Simulation summary

Q: What does r2SCAN with semicore states give for an O atom (bonded to 3 In at 2.03 to 2.16 Å) in amorphous In-Ga-O with In:Ga = 3:1 (quenched structure 7, no defects) (remark: such values missed their lab check; a learned potential made the glass)?
A: The electric quadrupole coupling constant C_Q of the O-17 nucleus is 6.29 MHz.

Q: What does DFT (r2SCAN) give for an O atom (bonded to 3 In and 1 Zn; 3.60 Å from the defect) at an O vacancy holding one H (charge +1; as H on metal; the missing O was bonded to 2 In and 2 Zn; nearest metals In at 1.8 Å, In at 2.1 Å, Zn at 2.4 Å, Zn at 2.7 Å and Zn at 2.9 Å) in amorphous In-Ga-Zn oxide (In:Ga:Zn = 5:1:6) (remark: such values missed their lab check; a learned potential made the glass; includes a lasting rearrangement of the glass)?
A: The electric quadrupole coupling constant C_Q of the O-17 nucleus is -1.97 MHz and the quadrupole asymmetry parameter η is 0.74.

Task: estimate the HSE06 on r2SCAN geometries result for an O atom (bonded to 2 In and 2 Zn; 3.59 Å from the defect) at an O vacancy (charge +2; the missing O was bonded to 3 In and 1 Zn; nearest metals In at 2.3 Å, In at 2.5 Å, In at 2.6 Å, In at 2.8 Å and Zn at 2.9 Å) in amorphous In-Zn-O with In:Zn = 2:1 (remark: such values missed their lab check; a learned potential made the glass; includes a lasting rearrangement of the glass).
Answer: electric quadrupole coupling constant C_Q of the O-17 nucleus -2.94 MHz

Q: What does HSE06 on r2SCAN geometries give for an O atom (bonded to 3 Ga; 2.87 Å from the defect) at an O vacancy (charge +2; the missing O was bonded to 3 Ga; nearest metals Ga at 2.0 Å, Ga at 2.0 Å, Ga at 2.3 Å, Ga at 2.8 Å and Ga at 3.0 Å) in amorphous In-Ga-O with In:Ga = 1:5 (remark: such values missed their lab check; a learned potential made the glass)?
A: The electric quadrupole coupling constant C_Q of the O-17 nucleus is 5.51 MHz.